Calculated properties

gaseous GaBr3(C2H4)⁺, doublet, cation of: tribromo(ethylene)gallium
functional: ωB97X-D3(BJ)
smallest Br-Ga-C2H4 angle: 107 degrees
largest Br-Ga-C2H4 angle: 109 degrees